According to r2SCAN+rVV10, the etch step HF(g) → F (on 1 La) + H (on 1 O) (HF splitting its H-F bond, starting over La and O) on bare hex-La$_{2}$O$_{3}$(0001) (1.20 nm² surface cell) has a zero-point correction to the reaction energy (from the separated reactants to the product) of 0.10 eV.

According to r2SCAN+rVV10, the reaction SiCl4 → SiCl3* + Cl* (dissociative adsorption) on clean tungsten (110) surface (1.13 nm² surface cell) (remark: other bonds change too) has a zero-point correction to the reaction energy (from the separated reactants to the product) of -0.01 eV.

According to r2SCAN+rVV10, the etch step H(g) → H (on the site's own Ge), with the surface's Ge-Ge parted (the first reaction of H• near the Ge-Ge chain bond of (*Ge)(*GeH)2GeH) on H-terminated Ge(110) (one H per surface Ge atom) (1.36 nm² surface cell) has a zero-point correction to the reaction energy (from the separated reactants to the product) of 0.19 eV.

According to r2SCAN+rVV10, the reaction Cl* + AlMe2* → AlMe2Cl (ligand's removal by a reducing agent's fragment; following AlMe2Cl → AlMe2* + Cl*; the grafted Al is bonded to two Al of the surface) on clean aluminum (111) surface (1.10 nm² surface cell) has a zero-point correction to the reaction energy (to the separated products) of 0.01 eV.

According to r2SCAN+rVV10, the reaction BH3(g) + Cl* → BH2* + HCl(g) (exchange with a surface group; the two bonds swap partners) at a surface Si atom on Cl-covered Si(111) (1.15 nm² cell) has a zero-point correction to the reaction energy (from the separated reactants to the separated products) of -0.02 eV.

At the r2SCAN+rVV10 level, the etch step (*Br)2(*PH)GaBr → the surface without it + GaBr3(g) (GaBr3 leaving; once the site has reacted with 3 HBr) on bare GaP(110) surface (1.25 nm² surface cell) shows a zero-point correction to the reaction energy (to the separated products) of -0.04 eV.

At the r2SCAN+rVV10 level, the reaction O-Ru(C5H5)* + O3 → O-Ru(C5H5O3)* (oxidant's insertion; following O-H* + RuCp2 → O-Ru(C5H5)* + CpH; the grafted Ru is bonded to one O and one OH of the surface) on α-cristobalite SiO2(101) with 4.9 single silanols per nm² (1.63 nm² cell) shows a zero-point correction to the reaction energy (from the separated reactants to the product) of 0.14 eV.

According to r2SCAN+rVV10, the reaction Ga-O + HCl → Ga-Cl + H-O of one molecule with one Ga-O bond in Ga$_{2}$O$_{3}$ with an amorphous structure (for one 2.03 Å bond chosen for a low-energy transition state, attacked Ga bonded to 5 O, leaving O bonded to 4 Ga at 92°, 94° and 138° to that bond) (remark: a learned potential made the glass; other bonds change too; the molecule splits at another bond first) has a zero-point correction to the reaction energy (from the free gas and the empty glass) of 0.19 eV.

At the r2SCAN+rVV10 level, the ligand transfer Cl* + Zn(CH3)2 → CH3* + ZnCl(CH3), which hands CH3 to a top Hf atom (originally bonded to 4 O and 3 Cl) on chlorinated monoclinic HfO2(-111), with 9.2 Cl per nm² (1.31 nm² cell) (remark: a far lower form of the product probably exists; includes the strain of a crowded layer; the product has a lower form) shows a zero-point correction to the reaction energy (from the separated reactants to the separated products) of 0.05 eV.

At the r2SCAN+rVV10 level, the reaction HCl(g) → Cl* + H* (dissociative adsorption; Cl goes to the Al adatom and H to the N rest atom) at an adatom and the nearest rest atom (bare Al and bare N) on clean Al-adatom AlN(000$\bar{1}$)-(2×2) surface (1.00 nm² surface cell) shows a zero-point correction to the reaction energy (from the separated reactants to the product) of 0.16 eV.